Computed values

PBE+D3 gives LiC₆ [P6/mmm] a density of states within about 0.2 eV of the Fermi level of 0.158 states/eV per atom.